DFT results

bare Ru(0001) versus amorphous HfO2 with 6.7 OH per nm², initial uptake of (cyclopentadienyl)tris(dimethylamido)hafnium after the inhibitor diethyl sulfide (100 Pa; a layer with a one-molecule gap in each cell wherever it stays), precursor at 10 Pa
functional: transition-state theory on r2SCAN+rVV10 (no better than guessing on published processes)
remark: this method missed its lab check on sticking probabilities; first steps on ideal surfaces, not a film's selectivity; one patch of a glass that a learned potential made; this approach missed its lab check on selectivity; uptake on Ru(0001) is rough
log10 of the ratio of the uptake rate on Ru(0001) to that on HfO<sub>2</sub> at 150 °C: 0.0
log10 of the ratio of the uptake rate on Ru(0001) to that on HfO<sub>2</sub> at 250 °C: 0.0
log10 of the ratio of the uptake rate on Ru(0001) to that on HfO<sub>2</sub> at 350 °C: -0.6